r2SCAN+SOC run on (11-20)-oriented rhombohedral In3Al2N4As surface in #160, 5.3 Å film (remark: doubtful: it includes the strain energy of another functional's geometry) finished: surface energy = 1.15 J m⁻²